Simulation summary

crystal, system, theory, remark, "log10 of the net rate per site in s⁻¹ at 250 °C, ignoring competing reactions", "log10 of the net rate per site in s⁻¹ at 350 °C, ignoring competing reactions"
clean (110) surface of tungsten, "reaction HfCl4 → HfCl4* (between the inhibitors) at a full inhibitor layer of (dimethylamino)trimethylsilane (bound by SiMe3(NMe2) → SiC5H14N* + ½ H2; 2.0 per nm²), 1.48 nm² supercell, gas pressure 10 Pa", transition-state theory on r²SCAN+rVV10, "not checked against measurements; from a constrained structure, not a true saddle; the inhibitors move aside, over an unknown barrier; the top may be a constrained point on the way into the layer; with estimated vibrations", -0.3, -0.4
clean (111) surface of copper, "reaction [C6H5N]H* + RuO4 → [C6H5N]ORuO2(OH)* at a full inhibitor layer of aniline (bound by aniline → C6H6N* + ½ H2; 5.4 per nm²), less one molecule per cell,, 1.48 nm² supercell, gas pressure 10 Pa", transition-state theory on r²SCAN+rVV10, "not checked against measurements; the adsorbed precursor is ionized, so this holds only at about one per cell; with estimated vibrations", -2.8, -2.3